DFT results

Formula & System & Method & Remark & Reaction energy of ligand uptake [eV] \\
\hline
F-covered amorphous Al$_{2}$O$_{3}$ (7.2 F atoms/nm²) & reaction Al(OCH3)* + F* + CH3OH(g) → Al(OCH3)2* + HF(g) at a top Al atom (originally bonded to 2 O and 2 F), simulation cell with a 1.11 nm² cross-section parallel to the surface & ωB97M-V//r²SCAN+rVV10 & not checked against measurements; one patch of a glass that a learned potential made; the surface is metastable, as it has a lower form & 0.52 \\
F-covered amorphous HfO$_{2}$ (6.7 F atoms/nm²) & reaction Hf* + F* + HCOOH(g) → Hf(HCOO)* + HF(g) at a top Hf atom (originally bonded to 5 F and 1 O), simulation cell with a 1.19 nm² cross-section parallel to the surface & r²SCAN+rVV10 & not checked against measurements; one patch of a glass that a learned potential made; the surface is metastable, as it has a lower form & -0.20 \\
α-AlF$_{3}$(01$\bar{1}$2) plus one AlF$_{3}$ unit & reaction Al* + F* + SiI4(g) → AlI* + SiFI3(g) at the added Al atom (originally bonded to 5 F), simulation cell with a 1.92 nm² cross-section parallel to the surface & rev-vdW-DF2//r²SCAN+rVV10 & not checked against measurements & -0.01 \\